1. host O atom near the interface of a-HfO2 on a-In3GaZn2O8, 3.4 Å into the amorphous HfO2 from interface 2, total charge +1, reaction: O-H → H on another O, sought towards the channel's middle: HISS (remark: one path at one site in one model; not checked against measurements) ΔE‡ (forward) 0.29 eV
2. a Si dangling bond (backed by one Ge, one O and one Si) near the interface of HfO2/SiO2 on Si0.75Ge0.25(001) strained to Si, 0.6 Å into the Si0.75Ge0.25 from interface 1, the upper (001) face of Si0.75Ge0.25 against SiO2, total charge 0, reaction: Si• + H2 → Si-H + H: r2SCAN+rVV10 (remark: one path at one site in one model; the released atom ends up bonded, not free; the same calculation in HSE06 missed its lab check) ΔE‡ (forward) 0.80 eV
3. a regular In-O bond near the interface of amorphous HfO2 on amorphous InGaZn4O7, 0.7 Å into the amorphous InGaZn4O7 from interface 2, total charge 0, reaction: In-O + H2 → In-H + H-O: HSE06 hybrid DFT (remark: one path at one site in one model; not checked against measurements) ΔE‡ (forward) 1.44 eV, activation energy of the reverse reaction 1.44 eV, reaction energy ΔE_r (E_FS − E_IS) 0.01 eV
4. a regular Si-O bond near the interface of amorphous SiO2 on amorphous InGaZnO4 (model 2), 0.8 Å into the amorphous SiO2 from interface 2, total charge 0, reaction: Si-O + H2O → Si-OH + H-O: HISS (remark: one path at one site in one model; an end point may not be fully relaxed; more than one step, with one saddle converged; not checked against measurements) ΔE‡ (forward) 1.33 eV
5. a regular O atom near the interface of amorphous HfO2 on amorphous InGa3Zn2O8, 2.5 Å into the amorphous InGa3Zn2O8 from interface 1, total charge +1, reaction: O-H → H on another O, sought towards the channel's middle: r2SCAN meta-GGA (remark: one path at one site in one model; not checked against measurements) ΔE‡ (forward) 0.36 eV, activation energy of the reverse reaction 1.39 eV, reaction energy ΔE_r (E_FS − E_IS) -1.03 eV
6. SiO2 on Si(001) (model 2), Si dangling bond (backed by three Si, a model of the Pb1 centre) near the interface, 1.1 Å into the Si from interface 2, total charge 0, reaction: Si• + H2 → Si-H + H: LC-ωPBE (remark: one path at one site in one model; the released atom ends up bonded, not free; the same calculation in HSE06 missed its lab check) ΔE‡ (forward) 1.31 eV, activation energy of the reverse reaction 0.89 eV, reaction energy ΔE_r (E_FS − E_IS) 0.42 eV
7. Si dangling bond with mixed back-bonding (two C, one N) near nitrided-SiO2-covered 4H-SiC(11-20), 0.6 Å into the 4H-SiC from interface 2, total charge 0, reaction: Si• + H2 → Si-H + H: RPBE (remark: one path at one site in one model; a doubtful saddle; no saddle lies above both ends; the same calculation in HSE06 missed its lab check) ΔE‡ (forward) 0.62 eV
8. a Si dangling bond (backed by two Si and one O) near the interface of SiO2 on Si0.75Ge0.25(001) strained to Si, 0.7 Å into the Si0.75Ge0.25 from interface 2, total charge 0, reaction: Si• + H2 → Si-H + H: HISS (remark: one path at one site in one model; the released atom ends up bonded, not free; the same calculation in HSE06 missed its lab check) ΔE‡ (forward) 0.62 eV, activation energy of the reverse reaction 0.61 eV, reaction energy ΔE_r (E_FS − E_IS) 0.01 eV
9. O vacancy near the interface of Hf0.5Zr0.5O2/SiO2 on the Si(001) substrate, 0.1 Å into the amorphous SiO2 from interface 2, the first interface of SiO2 with Hf0.5Zr0.5O2, total charge 0, reaction: the O vacancy + H2 → 2 H on its cations: r2SCAN meta-GGA (remark: one path at one site in one model; not checked against measurements) ΔE‡ (forward) 0.32 eV, activation energy of the reverse reaction 2.49 eV, reaction energy ΔE_r (E_FS − E_IS) -2.17 eV
10. missing O atom near the interface of amorphous HfO2 with amorphous SiO2, 5.4 Å into the amorphous SiO2 from interface 1, total charge 0, reaction: Si-Si + H2 → Si-H + H-Si: RPBE (remark: one path at one site in one model; not checked against measurements) ΔE‡ (forward) 3.53 eV
11. O vacancy near the interface of HfO2/SiO2 on the Si(001) substrate, 0.3 Å into the Si from interface 1, the upper (001) face of Si against SiO2, total charge 0, reaction: Si-Si + NH3 → Si-NH2 + H-Si: r2SCAN+rVV10 (remark: one path at one site in one model; not checked against measurements) ΔE‡ (forward) 3.82 eV, activation energy of the reverse reaction 1.33 eV, reaction energy ΔE_r (E_FS − E_IS) 2.49 eV
12. •N≡Si2Ga center near the Si3N4 interface with polar GaN surfaces, 1.1 Å into the amorphous Si3N4 from interface 1, the Ga face, (0001), of GaN against Si3N4, total charge 0, reaction: N• + H2 → N-H + H: r2SCAN+rVV10 (remark: one path at one site in one model; the released atom ends up bonded, not free; not checked against measurements) ΔE‡ (forward) 0.19 eV
13. a Ge dangling bond (backed by three Ge) near the interface of GeO2 on Ge(001) (model 2), 0.2 Å into the Ge from interface 2, total charge 0, reaction: Ge• + H2 → Ge-H + H: RPBE (remark: one path at one site in one model; the released atom ends up bonded, not free; not checked against measurements) ΔE‡ (forward) 1.65 eV, activation energy of the reverse reaction 1.18 eV, reaction energy ΔE_r (E_FS − E_IS) 0.47 eV
14. regular Si-Si bonding site near the interface of Si(001) with Si4O5N2, 1.0 Å into the Si from interface 1, total charge 0, reaction: Si-Si + H2 → Si-H + H-Si: r2SCAN+rVV10 (remark: one path at one site in one model; not checked against measurements) ΔE‡ (forward) 2.12 eV, activation energy of the reverse reaction 1.65 eV, reaction energy ΔE_r (E_FS − E_IS) 0.47 eV
15. V_O near the Al2O3/Al0.25Ga0.75N(0001) interface, 4.8 Å into the amorphous Al2O3 from interface 1, the Ga face, (0001), of Al0.25Ga0.75N against Al2O3, total charge +1, reaction: H in the O vacancy → the vacancy + H on a nearby anion: HSE06 hybrid DFT (remark: one path at one site in one model; not checked against measurements) ΔE‡ (forward) 2.39 eV, activation energy of the reverse reaction 0.74 eV, reaction energy ΔE_r (E_FS − E_IS) 1.64 eV
16. host O atom near the interface of a-Al2O3 on a-In3GaZn2O8, 0.1 Å into the amorphous In3GaZn2O8 from interface 1, total charge +1, reaction: O-H → H on another O, sought towards the channel's middle: r2SCAN meta-GGA (remark: one path at one site in one model; not checked against measurements) ΔE‡ (forward) 0.56 eV, activation energy of the reverse reaction 0.79 eV, reaction energy ΔE_r (E_FS − E_IS) -0.23 eV
17. V_S near the a-Al2O3/1L-MoS2 interface, 1.5 Å into the monolayer MoS2 from interface 1, total charge 0, reaction: the S vacancy + H2 → 2 H on its cations: RPBE (remark: one path at one site in one model; not checked against measurements) ΔE‡ (forward) 0.68 eV, activation energy of the reverse reaction 0.88 eV, reaction energy ΔE_r (E_FS − E_IS) -0.19 eV
18. Si dangling bond back-bonded to three N atoms near the interface of Si3N4 on the polar faces of Al0.25Ga0.75N, 1.0 Å into the amorphous Si3N4 from interface 2, the N face, (000-1), of Al0.25Ga0.75N against Si3N4, total charge 0, reaction: Si• + HF → Si-F + H: RPBE (remark: one path at one site in one model; the released atom ends up bonded, not free; the start was held apart, and is no minimum; a doubtful saddle; no saddle lies above both ends; not checked against measurements) ΔE‡ (forward) 0.00 eV
19. Ge dangling-bond defect of the Ge_2O≡Ge type near the interface of Al2O3 on Ge(001), 0.3 Å into the Ge from interface 2, the lower (001) face of Ge against Al2O3, total charge 0, reaction: Ge• + H2 → Ge-H + H: r2SCAN meta-GGA (remark: one path at one site in one model; the released atom ends up bonded, not free; an end point may not be fully relaxed; more than one step, with one saddle converged; the path dips below its start; not checked against measurements) ΔE‡ (forward) 0.92 eV
20. Si2=N• dangling bond near the Si2N2O/Si(001) interface, 4.7 Å into the amorphous Si2N2O from interface 2, total charge 0, reaction: N-H + H′2 → N-H′ + HH′: RPBE (remark: one path at one site in one model; not checked against measurements) ΔE‡ (forward) 2.60 eV, activation energy of the reverse reaction 2.60 eV, reaction energy ΔE_r (E_FS − E_IS) 0.00 eV
21. Ge3≡Ge• dangling bond near the SiO2/Ge(001) interface, 0.7 Å into the Ge from interface 1, total charge 0, reaction: Ge• + H2 → Ge-H + H: HSE06 hybrid DFT (remark: one path at one site in one model; not checked against measurements) ΔE‡ (forward) 1.55 eV, activation energy of the reverse reaction 0.10 eV, reaction energy ΔE_r (E_FS − E_IS) 1.44 eV
22. V_O near the Al2SiO5/GaN(0001) interface, 5.0 Å into the amorphous Al2SiO5 from interface 1, the Ga face, (0001), of GaN against Al2SiO5, total charge +1, reaction: H in the O vacancy → the vacancy + H on a nearby anion: HSE06 hybrid DFT (remark: one path at one site in one model; not checked against measurements) ΔE‡ (forward) 2.39 eV